Simulation summary

## orthorhombic GaCuSeS (I2<sub>1</sub>2<sub>1</sub>2<sub>1</sub>, No. 24)
r²SCAN results
density ρ: 5.04 g/cm^3
E<sub>hull</sub> (compound itself excluded from the hull): 8 meV atom⁻¹
atomisation energy per atom: 3.69 eV atom⁻¹

## tetragonal BiPbAsTe (P4/mmm, No. 123)
vdW-DF3-opt2 results
density ρ: 8.39 g/cm^3
E<sub>hull</sub> (compound itself excluded from the hull): 123 meV atom⁻¹
DOS(E<sub>F</sub>): 0.10 per eV per atom

## rhombohedral lanthanum chloride (LaCl) (R-3m, No. 166)
r2SCAN+rVV10 results
density ρ: 4.38 g/cm^3
E<sub>hull</sub> (compound itself excluded from the hull): 131 meV atom⁻¹
atomisation energy per atom: 4.59 eV atom⁻¹
DOS(E<sub>F</sub>): 0.24 per eV per atom

## BaCaAs2O7 (P-1)
r2SCAN+rVV10 results
density ρ: 4.50 g/cm^3
atomisation energy per atom: 5.11 eV atom⁻¹

## cubic potassium scandium hydride (KScH<sub>3</sub>) (Pm-3m, No. 221)
r²SCAN results
density ρ: 2.07 g/cm^3
E<sub>hull</sub> (compound itself excluded from the hull): 220 meV atom⁻¹
atomisation energy per atom: 2.72 eV atom⁻¹
DOS(E<sub>F</sub>): 0.41 per eV per atom

## monoclinic cobalt tantalum telluride (CoTaTe<sub>2</sub>) (P2<sub>1</sub>/c, No. 14)
r2SCAN+rVV10 results
density ρ: 9.00 g/cm^3
E<sub>hull</sub> (compound itself excluded from the hull): 83 meV atom⁻¹
atomisation energy per atom: 4.89 eV atom⁻¹
DOS(E<sub>F</sub>): 0.21 per eV per atom

## Zr2N2Se (P63/mmc)
r²SCAN results
density ρ: 6.27 g/cm^3
E<sub>hull</sub> (compound itself excluded from the hull): -155 meV atom⁻¹
atomisation energy per atom: 6.59 eV atom⁻¹

## Ac2Br5Cl (Amm2)
r2SCAN+rVV10 results
density ρ: 5.80 g/cm^3
E<sub>hull</sub> (compound itself excluded from the hull): 41 meV atom⁻¹
atomisation energy per atom: 4.50 eV atom⁻¹

## monoclinic cesium indium gallium telluride (CsIn<sub>3</sub>Ga<sub>2</sub>Te<sub>8</sub>) (C2/m, No. 12)
r2SCAN+rVV10 results
density ρ: 5.76 g/cm^3
E<sub>hull</sub> (compound itself excluded from the hull): 23 meV atom⁻¹
atomisation energy per atom: 3.01 eV atom⁻¹

## tetragonal beryllium gallium telluride (BeGa<sub>2</sub>Te<sub>4</sub>) (I-4, No. 82)
r2SCAN+rVV10 results
density ρ: 5.52 g/cm^3
E<sub>hull</sub> (compound itself excluded from the hull): -8 meV atom⁻¹
atomisation energy per atom: 3.26 eV atom⁻¹

## SbCl5 (Pmmn)
rev-vdW-DF2 results
density ρ: 2.65 g/cm^3

## orthorhombic SiSe (Pnma, No. 62)
vdW-DF-cx results
density ρ: 4.24 g/cm^3
E<sub>hull</sub> (compound itself excluded from the hull): 130 meV atom⁻¹
DOS(E<sub>F</sub>): 0.03 per eV per atom